Simulation summary

Compound; Symmetry; Method; Result
Ga2Ni6Sc3; Im-3m, No. 229; r²SCAN; "electrons per atom (filled shells, Sc 3d) 1.9; band centre from the Fermi level (filled shells, Sc 3d) -2.14 eV; electrons per atom (filled shells, Ni 3d) 8.9; band centre from the Fermi level (filled shells, Ni 3d) -2.16 eV; electrons per atom (filled shells, Ga 4s) 1.3; band centre from the Fermi level (filled shells, Ga 4s) -7.40 eV"
Eu2I2O; Ibam, No. 72; r2SCAN+rVV10; "bulk over shear modulus 2.60; longitudinal sound speed 2.75 km/s; transverse sound speed 1.39 km/s; mean sound speed 1.56 km/s; Debye temperature 150 K; minimum lattice thermal conductivity 0.32 W/(m K)"
Ba2Mn2O13PSi2Ti; P-1, No. 2; r2SCAN+U shifted to the HSE06 gap; "refractive index at 589 nm (nearly perpendicular to the bc plane) 1.30; refractive index at 589 nm (nearly perpendicular to the ab plane) 1.86; refractive index at 589 nm (at 7° from b) 2.17"
Cu9La2Mg3; C222, No. 21; r²SCAN; "permittivity at 633 nm (ε1) -7.5; permittivity at 633 nm (ε2) 15"
In2Mg3Se6; R3, No. 146; r2SCAN+rVV10; "mean Bader charge (Mg) 1.64 e; mean Bader charge (In) 1.16 e; mean Bader charge (Se) -1.21 e"
Ga3Ti2V2; Cmmm, No. 65; r²SCAN; mean interband ε2 from 800 to 2500 nm 35
BaLi3P2; C2/m, No. 12; r²SCAN; "electrons per atom (filled shells, Ba 5p) 6.0; band centre from the valence band top (filled shells, Ba 5p) -13.35 eV; electrons per atom (filled shells, P 3p) 4.7; band centre from the valence band top (filled shells, P 3p) -1.97 eV"
Br8Cd2CsIn; P-1, No. 2; r2SCAN+rVV10; "energy above hull 51 meV/atom; cohesive energy 2.68 eV/atom; density 4.58 g/cm³"
CsNi2Se3; P-3m1, No. 164; r2SCAN+rVV10; "nearest neighbours (Ni–Se) 2.32 Å; nearest neighbours (Cs–Ni) 3.49 Å"
Ca3Tl5; Cmcm, No. 63; r²SCAN; "interband ε2 (0.5 eV) 116; interband ε2 (0.75 eV) 95; interband ε2 (1 eV) 69; interband ε2 (1.25 eV) 43; interband ε2 (1.5 eV) 26; interband ε2 (2 eV) 14"
Cs2PbCl6; Fm-3m; r2SCAN+rVV10 shifted to the HSE06 gap; "direct absorption at 589 nm 0.00 per μm; efficiency of an ideal solar cell 0.5 μm thick by direct absorption 7.1 %"
LaRuAsO; P4/nmm; r²SCAN; "field gradient Vzz (La) 3.22 ×10²¹ V/m²; field gradient's asymmetry (La) 0.00; quadrupole coupling size (La) 16.0 MHz; highest NQR line (La) 3.44 MHz; field gradient Vzz (Ru) 4.36 ×10²¹ V/m²; field gradient's asymmetry (Ru) 0.00"